First-principles data

Compound  Symmetry  Case  Functional  Remark  Result  experiment
K<sub>2</sub>ZnSe<sub>2</sub>  Ibam  -  DFT-r2SCAN  -  volume 29 Å³/atom  -
L11 PdPt  -  (01-12) facet  DFT-r2SCAN  -  work function 5.5 eV  -
Ca2Eu2In2N  I41/amd  -  DFT-r2SCAN  -  largest atomic moment 6.58 μB; magnetisation 0.00 T; size of the spin polarisation at Fermi level 0.00 %; lead of parallel spins over the best other order -17 meV per magnetic atom  -
MnFe<sub>14</sub>Ga  Cmmm  -  DFT-r2SCAN  -  density 7.85 g/cm³; energy above competing phases 37 meV/atom; cohesive energy 4.46 eV/atom; states at Fermi level 0.71 per eV per atom  -
TaAu  P4/mmm  -  DFT-r2SCAN  -  net magnetic moment 0.0 μB/atom  -
alpha-SnWO<sub>4</sub>  -  -  DFT-HSE06  or more  electron mass in HSE06, in the heaviest direction 50 mₑ  -
Cr2B  I4/mcm  (112) surface, no spin  DFT-r2SCAN  -  work function 4.0 eV  Cr2B (Fddd): work function 2.46 eV (extrapolated to 0 K from linear high-temperature dependence)
Hg<sub>4</sub>SeS<sub>3</sub>  C2  -  DFT-r2SCAN  -  shear modulus 11 GPa; Young's modulus 27 GPa  -